Computed values

With DFT (r2SCAN), we obtain for Sc2TiSnC in P4/mmm, tetragonal a formation enthalpy of -0.80 eV per atom.
Calculations on La2Ni3RuSi4 in P-4m2, tetragonal with DFT (r2SCAN) yield an EFG tensor eigenvalue V_zz for La of 2.15 ×10²¹ V/m², a La quadrupolar asymmetry parameter η_Q of 0.91, a magnitude of the La quadrupole coupling constant of 10.7 MHz, a highest nuclear quadrupole resonance frequency of lanthanum of 2.09 MHz, an EFG tensor eigenvalue V_zz for Ru of -0.77 ×10²¹ V/m² and a Ru quadrupolar asymmetry parameter η_Q of 0.00.
Calculations on FrVBr3 in P6_3/mmc, hexagonal with r2SCAN+U+rVV10 shifted to the HSE06 gap yield a n(E ⊥ c) at 589 nm of 1.87 and an index of refraction for c-polarized light (589 nm) of 1.92.
Calculations on C17H13NO3 in P-1, triclinic with r2SCAN+rVV10 yield a per-atom electron population of the occupied N(2p) states of 3.2 and a VBM-referenced center of mass of the occupied N 2p partial DOS of -4.97 eV.
With DFT (r2SCAN), we obtain for BaSr3Ag4 in Pm a plasma frequency ω_p of 3.15 eV, a root-mean-square Fermi velocity of 4.73 ×10⁵ m/s, a figure of merit ρ_0λ of 24.6 ×10⁻¹⁶ Ω m², a smallest principal plasma frequency of 2.60 eV, a plasma frequency along the direction where it is highest of 3.49 eV and a ρλ product along the best axis of 20.9 ×10⁻¹⁶ Ω m².
With r2SCAN+rVV10 shifted to the HSE06 gap, we obtain for RbAg3Te2 in C2/m, monoclinic a calculated absorption onset relative to the band gap of 0.28 eV, a direct absorption edge (α = 10 μm⁻¹) of 1.96 eV, an absorption coefficient at 589 nm from direct transitions of 12 per μm and a maximum theoretical PV efficiency for a 0.5-micrometer-thick absorber (direct absorption only) of 24.4 %.
Calculations on NaFe2(HPO4)(PO4) in P-1 with r2SCAN+U shifted to the HSE06 gap yield a direct absorption edge (α = 1 μm⁻¹) of 4.36 eV, a calculated absorption onset relative to the band gap of 0.62 eV, a direct absorption edge (α = 10 μm⁻¹) of 6.67 eV, an absorption coefficient at 589 nm from direct transitions of 0.00 per μm and a maximum theoretical PV efficiency for a 0.5-micrometer-thick absorber (direct absorption only) of 0.0 %.
Calculations on C6H24N4O8 in P-1, triclinic with r2SCAN+rVV10 yield a formation energy relative to the convex hull of 176 meV/atom, an atomization energy per atom of 3.98 eV per atom and a D_calc of 1.47 g/cm^3.
Calculations on Ta3Pd2 in I4/mmm with DFT (r2SCAN) yield a ρλ product along the least favorable axis of 22.8 ×10⁻¹⁶ Ω m².
Calculations on HgIn4I2Br2 in C2/m, monoclinic with r2SCAN+rVV10 yield a formation enthalpy of -0.53 eV per atom.
With DFT (r2SCAN), we obtain for CaZn5Al2 in Immm a volume of 17.8 Å^3/atom.
Calculations on Cu2GeO3 in Imm2, orthorhombic with DFT (r2SCAN) yield an imaginary part of the interband dielectric function at 3 eV of 2.3 and an imaginary part of the interband dielectric function at 5 eV of 3.5.
Calculations on MgRh2Ga5 in Immm with DFT (r2SCAN) yield an unscreened Drude plasma energy of 4.44 eV, a lowest of the three principal unscreened plasma energies of 4.05 eV, a lowest-energy plasmon of 15.13 eV, a quasi-static Q_LSPR (−ε_1/ε_2) at 633 nm of 0.17, a solar absorptance of an opaque sample of 40 % and a daylight transmittance of a 10 nm film of 24 %.
With DFT (r2SCAN), we obtain for Sc2Mn3RhSi4 in P-4m2, tetragonal a per-atom electron population of the occupied Si(3p) states of 3.1 and an occupied Si 3p band centre relative to E_F of -3.79 eV.
With DFT (r2SCAN), we obtain for CaMg3Si4O12 in C2 a bulk elastic modulus of 104 GPa.
Calculations on LiCrUSe4 in Imma, orthorhombic with DFT (r2SCAN) yield a formation enthalpy of -1.28 eV per atom.